Task: estimate the HSEsol result for La at the Ca position in CaRhAl5 (space group P4/mmm) (1 in 4).
Answer: electronic density of states near the Fermi level (within about 0.4 eV) 0.259 states/eV per atom

Task: estimate the DFT-PBEsol result for TaW6Mo (space group P4/mmm).
Answer: electronic density of states near the Fermi level (within about 0.4 eV) 0.425 states/eV per atom

Q: What does HISS give for YScIr (space group Pnma)?
A: The electronic density of states near the Fermi level (within about 0.4 eV) is 0.573 states/eV per atom.

Q: What does DFT (r2SCAN) give for a neutral Ti monovacancy (next to 6 Ag and 8 Ti) in Ti3Ag4 (space group I4/mmm) (35-atom cell) (remark: doubtful)?
A: The electronic density of states near the Fermi level (within about 0.4 eV) is 0.641 states/eV per atom, the near-EF spin polarization is 9.94 %, the total magnetic moment per cell is 7.914 Bohr magnetons and the maximum local spin moment is 0.867 Bohr magnetons.

Task: estimate the DFT (r2SCAN) result for Nb at the Hf position in Hf4AlP (space group I422) (1 in 16).
Answer: electronic density of states near the Fermi level (within about 0.4 eV) 0.409 states/eV per atom

Task: estimate the GAM result for Ir substituting for Mn in Heusler MnCo2Si (space group Fm-3m) (1 in 8).
Answer: electronic density of states near the Fermi level (within about 0.4 eV) 0.484 states/eV per atom, near-EF spin polarization 16.03 %, total magnetic moment per cell 39.13 Bohr magnetons and maximum local spin moment 3.213 Bohr magnetons

Task: estimate the DFT-PBEsol result for Fe4PdNi7 (space group P-1).
Answer: electronic density of states near the Fermi level (within about 0.4 eV) 1.019 states/eV per atom, near-EF spin polarization -53.49 % and maximum local spin moment 2.695 Bohr magnetons

Task: estimate the r2SCAN+SOC result for neutral He in an interstitial position in Y4Zn3In (space group R-3m) (32-atom cell).
Answer: electronic density of states near the Fermi level (within about 0.4 eV) 0.643 states/eV per atom